Calculated properties

formula  system  theory  remark  result
reaction Rh(acac)(cod)* → Rh(CH3C(O)CHC(CH2)O)(cod)* + H* on Rh(211) precovered with 5.6 CH3 per nm²  1.78 nm² cell, acac: acetylacetonate, cod: 1,5-cyclooctadiene  harmonic transition-state theory on optB88-vdW//rev-vdW-DF2  the same calculation in rev-vdW-DF2 missed its lab check on clean surfaces' barriers; may be too fast, as any rise to the separated fragments isn't counted  log10 kf(200 °C) in s⁻¹ 3.7; log10 kf(300 °C) in s⁻¹ 5.2; log10 kf(400 °C) in s⁻¹ 6.3; log₁₀ of the reaction probability per gas-surface collision at 300 °C, without blocking by the layer -4.7
the reaction AlCl2I* → AlClI* + Cl* on Al/Cu-terminated η2-CuAl(001) (axes b < c < a)  -  harmonic transition-state theory on RPBE//rev-vdW-DF2  the saddle is mainly another motion than the bond's breaking  log10 kf(200 °C) in s⁻¹ 8.9; log10 kf(300 °C) in s⁻¹ 9.7; log10 kf(400 °C) in s⁻¹ 10.3; lg(k_rev/s⁻¹) at 300 °C, site-normalised, unit coverages 10.2; reactive sticking coefficient at 300 °C (log10) 0.0
reaction N2H4* → 2 NH2* on Ru(10-15) precovered with 1.2 dmpd per nm²  1.69 nm² cell, dmpd: 2,4-dimethylpentadienyl  harmonic transition-state theory on optB88-vdW//rev-vdW-DF2  the same calculation in rev-vdW-DF2 missed its lab check on clean surfaces' barriers  log10 kf(200 °C) in s⁻¹ 10.7; log10 kf(300 °C) in s⁻¹ 11.3; log10 kf(400 °C) in s⁻¹ 11.7; lg(k_rev/s⁻¹) at 300 °C, site-normalised, unit coverages -11.4
decomposition of surface-bound CH₃OH to surface-bound CH₃ and OH on aluminum-terminated Ni₂Al₃(101̄1)  -  harmonic transition-state theory on rev-vdW-DF2  this method missed its lab check on barriers  log10 kf(200 °C) in s⁻¹ 4.7; log10 kf(300 °C) in s⁻¹ 6.4; log10 kf(400 °C) in s⁻¹ 7.6; lg(k_rev/s⁻¹) at 300 °C, site-normalised, unit coverages -14.2; reactive sticking coefficient at 300 °C (log10) -1.9
reaction SiH3N(CH3)2* → N(CH3)2* + SiH3* on Ru/Si-terminated CsCl-type RuSi(110) precovered with 3.1 PF3 per nm²  in-plane cell area 0.97 nm²  harmonic transition-state theory on optB88-vdW//rev-vdW-DF2  the same calculation in rev-vdW-DF2 missed its lab check on clean surfaces' barriers; the surface itself rearranges; no saddle was found on the path; may be too fast, as any rise to the separated fragments isn't counted  log10 kf(200 °C) in s⁻¹ 3.3; log10 kf(300 °C) in s⁻¹ 5.0; log10 kf(400 °C) in s⁻¹ 6.1; log₁₀ of the reaction probability per gas-surface collision at 300 °C, without blocking by the layer -0.8
reaction Mo(CH2CHCH2)Cp(CO)2* + O* → Mo(CH2CHCH2)(CO)2* + cyclo[CH(O)CHCHCHCH]* on Mo(111)  -  harmonic transition-state theory on r2SCAN+rVV10//rev-vdW-DF2  the same calculation in rev-vdW-DF2 missed its lab check on barriers; the barrier may be far too high, as the path may not begin at the reactant's lowest pose; only an estimate, as no saddle converged  log10(kf/s⁻¹) at 200 °C, per site at unit coverages -8.9; log10(kf/s⁻¹) at 300 °C, per site at unit coverages -4.9; log10(kf/s⁻¹) at 400 °C, per site at unit coverages -2.1; lg(k_rev/s⁻¹) at 300 °C, site-normalised, unit coverages -1.2
bond-breaking step C₂H₅* → CH₃* + CH₂* on the Al/Cu-terminated (101) slab of θ-CuAl₂  -  harmonic transition-state theory on RPBE//rev-vdW-DF2  -  log10 kf(200 °C) in s⁻¹ -8.2; log10 kf(300 °C) in s⁻¹ -4.4; log10 kf(400 °C) in s⁻¹ -1.8; lg(k_rev/s⁻¹) at 300 °C, site-normalised, unit coverages -0.7
HfSi(210) surface step from Si₃H₈* + F* to SiH₃SiH₂SiH₂* + HF* (reaction on the Si-terminated slab, bulk cell b < c < a)  -  harmonic transition-state theory on RPBE//rev-vdW-DF2  an adsorbate has partly split; the barrier may be too low, as DFT didn't follow the whole path  log10(kf/s⁻¹) at 200 °C, per site at unit coverages -5.0; log10(kf/s⁻¹) at 300 °C, per site at unit coverages -1.8; log10(kf/s⁻¹) at 400 °C, per site at unit coverages 0.4; lg(k_rev/s⁻¹) at 300 °C, site-normalised, unit coverages 7.6
loss of one H atom from adsorbed N(CH₃)₃ to the surface, forming CH₃N(CH₂)CH₃* and H*, on Al-terminated NiAl(100)  -  harmonic transition-state theory on optB88-vdW//rev-vdW-DF2  the same calculation in rev-vdW-DF2 missed its lab check on barriers  log10 kf(200 °C) in s⁻¹ 2.0; log10 kf(300 °C) in s⁻¹ 3.8; log10 kf(400 °C) in s⁻¹ 5.1; lg(k_rev/s⁻¹) at 300 °C, site-normalised, unit coverages -4.0; reactive sticking coefficient at 300 °C (log10) -2.9
Co(CO)₄* → Co(CO)₃* + CO* on H-precovered, Si-terminated CoSi₂(111) (8.1 H/nm²)  in-plane cell area 1.12 nm²  harmonic transition-state theory on optB88-vdW//rev-vdW-DF2  the same calculation in rev-vdW-DF2 missed its lab check on clean surfaces' barriers; the layer has a lower arrangement that the search missed; may be too fast, as any rise to the separated fragments isn't counted  log10 kf(200 °C) in s⁻¹ 8.8; log10 kf(300 °C) in s⁻¹ 9.6; log10 kf(400 °C) in s⁻¹ 10.1; log₁₀ of the reaction probability per gas-surface collision at 300 °C, without blocking by the layer 0.0
CH₃C(O)CHCCH_ad → CH₂C(O)CHCCH_ad + H_ad on the (010) facet of ScSi terminated by both Sc and Si (axis lengths c < a < b)  -  harmonic transition-state theory on optB88-vdW//rev-vdW-DF2  the same calculation in rev-vdW-DF2 missed its lab check on barriers  log10 kf(200 °C) in s⁻¹ 2.8; log10 kf(300 °C) in s⁻¹ 4.4; log10 kf(400 °C) in s⁻¹ 5.5; lg(k_rev/s⁻¹) at 300 °C, site-normalised, unit coverages 4.9
the reaction HCOOH* → CHOH* + O* on Ir(111) precovered with 7.8 Cl per nm²  1.03 nm² cell  harmonic transition-state theory on optB88-vdW//rev-vdW-DF2  the same calculation in rev-vdW-DF2 missed its lab check on clean surfaces' barriers; the layer rearranges into a higher form than its reference, and a lower one may exist; the search may have missed a lower arrangement of the layer  log10 kf(200 °C) in s⁻¹ -6.3; log10 kf(300 °C) in s⁻¹ -3.5; log10 kf(400 °C) in s⁻¹ -1.5; lg(k_rev/s⁻¹) at 300 °C, site-normalised, unit coverages 6.2; log₁₀ of the reaction probability per gas-surface collision at 300 °C, without blocking by the layer -16.2
SiCl₄* → SiCl₃* + Cl* on F-precovered, Si-terminated TaSi₂(101̄2) (15.7 F/nm²)  in-plane cell area 1.53 nm²  harmonic transition-state theory on RPBE//rev-vdW-DF2  the surface itself rearranges; the layer rearranges into a lower form than its reference; the layer has a lower arrangement that the search missed; the barrier may be far too high, as the path may not begin at the reactant's lowest pose; counts from the reactant's rearranged layer; the top may be too high, as its layer is in a higher form than the reactant's; the search may have missed a lower arrangement of the layer; may include a further rebuilding of the surface; may be too fast, as any rise to the separated fragments isn't counted; the reactant is unbound in this method, so this means little  log10 kf(200 °C) in s⁻¹ -20.6; log10 kf(300 °C) in s⁻¹ -14.9; log10 kf(400 °C) in s⁻¹ -10.9
reaction WH2Cp2* + O* → WH2(cyclo[CCHCHCHCH])(Cp)* + OH* on W(110)  -  harmonic transition-state theory on r2SCAN+rVV10//rev-vdW-DF2  the same calculation in rev-vdW-DF2 missed its lab check on barriers; an adsorbate's ring lies on the surface, and has nearly left its metal  log10(kf/s⁻¹) at 200 °C, per site at unit coverages -3.1; log10(kf/s⁻¹) at 300 °C, per site at unit coverages -0.3; log10(kf/s⁻¹) at 400 °C, per site at unit coverages 1.7; lg(k_rev/s⁻¹) at 300 °C, site-normalised, unit coverages 4.0
the reaction MoO2Br2* → MoOBr2* + O* on Si-terminated tetragonal MoSi2(112) precovered with 7.3 H per nm²  1.24 nm² cell  harmonic transition-state theory on r2SCAN+rVV10//rev-vdW-DF2  the same calculation in rev-vdW-DF2 missed its lab check on clean surfaces' barriers; the surface itself rearranges; the layer rearranges into a higher form than its reference, and a lower one may exist; may be too fast, as any rise to the separated fragments isn't counted  log10 kf(200 °C) in s⁻¹ 5.1; log10 kf(300 °C) in s⁻¹ 6.5; log10 kf(400 °C) in s⁻¹ 7.5; log₁₀ of the reaction probability per gas-surface collision at 300 °C, without blocking by the layer 0.0
RuCl₂(CO)₃_ads + Al_ads → RuCl(CO)₃_ads + AlCl_ads on (Al,Ru)-terminated RuAl(110)  -  harmonic transition-state theory on r2SCAN+rVV10//rev-vdW-DF2  the same calculation in rev-vdW-DF2 missed its lab check on barriers; the slab's lower magnetic state isn't used  log10(kf/s⁻¹) at 200 °C, per site at unit coverages 6.7; log10(kf/s⁻¹) at 300 °C, per site at unit coverages 7.8; log10(kf/s⁻¹) at 400 °C, per site at unit coverages 8.6; lg(k_rev/s⁻¹) at 300 °C, site-normalised, unit coverages -2.8
reaction PtO(MeCp)* → Pt(MeCp)* + O* on Pt(111)  -  harmonic transition-state theory on rev-vdW-DF2  this method missed its lab check on barriers; an adsorbate's ring lies on the surface, and has nearly left its metal  log10 kf(200 °C) in s⁻¹ 10.7; log10 kf(300 °C) in s⁻¹ 11.2; log10 kf(400 °C) in s⁻¹ 11.6
reaction SiBr* + H* → HBr* + Si* on Si/Ti-terminated C54-TiSi2(131) (axes a < b < c)  -  harmonic transition-state theory on r2SCAN+rVV10//rev-vdW-DF2  the same calculation in rev-vdW-DF2 missed its lab check on barriers; a lower minimum lies just before the saddle; the saddle is mainly another motion than the bond's breaking  log10(kf/s⁻¹) at 200 °C, per site at unit coverages 11.2; log10(kf/s⁻¹) at 300 °C, per site at unit coverages 11.6; log10(kf/s⁻¹) at 400 °C, per site at unit coverages 11.9
reaction NiCp(NO)* → Ni(NO)* + (Cp)* on Ni-terminated δ-Ni2Si(100) (axes b < a < c) precovered with 3.8 Cl per nm²  in-plane cell area 1.05 nm²  harmonic transition-state theory on RPBE//rev-vdW-DF2  the layer rearranges into a higher form than its reference, and a lower one may exist; an adsorbate's ring lies on the surface, and has nearly left its metal; the barrier may be too high, as the path starts above the reactants' lowest state; may be too fast, as any rise to the separated fragments isn't counted  log10 kf(200 °C) in s⁻¹ 2.8; log10 kf(300 °C) in s⁻¹ 4.8; log10 kf(400 °C) in s⁻¹ 6.1
reaction CNC(CH₃)NC* + O* → CNC(CH₂)NC* + OH* on the Ni(111) surface  -  harmonic transition-state theory on RPBE//rev-vdW-DF2  -  log10(kf/s⁻¹) at 200 °C, per site at unit coverages -4.2; log10(kf/s⁻¹) at 300 °C, per site at unit coverages -1.4; log10(kf/s⁻¹) at 400 °C, per site at unit coverages 0.7; lg(k_rev/s⁻¹) at 300 °C, site-normalised, unit coverages 6.5
reaction ZrCl₄* + SiI₃* → ZrCl₃* + SiClI₃* on ZrSi₂(021) with Si termination (axis convention c < a < b)  -  harmonic transition-state theory on optB88-vdW//rev-vdW-DF2  the same calculation in rev-vdW-DF2 missed its lab check on barriers; close to its periodic image, so may depend on the cell's size; only an estimate, as no saddle converged; further bonds break past the saddle  log10(kf/s⁻¹) at 200 °C, per site at unit coverages 2.4; log10(kf/s⁻¹) at 300 °C, per site at unit coverages 4.2; log10(kf/s⁻¹) at 400 °C, per site at unit coverages 5.6; lg(k_rev/s⁻¹) at 300 °C, site-normalised, unit coverages 11.1
the reaction Si3H8* + F* → SiH3SiH2SiH2* + HF* on Si-terminated IrSi(011) (axes b < a < c) precovered with 5.1 F per nm²  1.57 nm² cell  harmonic transition-state theory on r2SCAN+rVV10//rev-vdW-DF2  the same calculation in rev-vdW-DF2 missed its lab check on clean surfaces' barriers; an adsorbed state may be short-lived; it may split as it lands; the surface itself rearranges; the layer rearranges into a higher form than its reference, and a lower one may exist; the barrier may be too high, as the path starts above the reactants' lowest state; only an estimate, as no saddle converged; further bonds break past the saddle  log10(kf/s⁻¹) at 200 °C, per site at unit coverages 5.8; log10(kf/s⁻¹) at 300 °C, per site at unit coverages 6.8; log10(kf/s⁻¹) at 400 °C, per site at unit coverages 7.5
the reaction Ni(acac)2* → Ni(acac)* + acac* on Ni/Si-terminated NiSi(111) precovered with 2.6 H per nm²  1.54 nm² cell, acac: acetylacetonate  harmonic transition-state theory on rev-vdW-DF2  this method missed its lab check on clean surfaces' barriers; the layer rearranges into a higher form than its reference, and a lower one may exist; the path may rise further; only an estimate, as no saddle converged; may be too fast, as any rise to the separated fragments isn't counted; DFT didn't follow the whole path  log10 kf(200 °C) in s⁻¹ 4.0; log10 kf(300 °C) in s⁻¹ 5.3; log10 kf(400 °C) in s⁻¹ 6.2; log₁₀ of the reaction probability per gas-surface collision at 300 °C, without blocking by the layer 0.0
elementary step MoF₅* + SiI₃* → MoF₄* + SiFI₃* on Si-terminated Mo₅Si₃(110)  -  harmonic transition-state theory on rev-vdW-DF2  this method missed its lab check on barriers  log10(kf/s⁻¹) at 200 °C, per site at unit coverages 3.1; log10(kf/s⁻¹) at 300 °C, per site at unit coverages 5.0; log10(kf/s⁻¹) at 400 °C, per site at unit coverages 6.4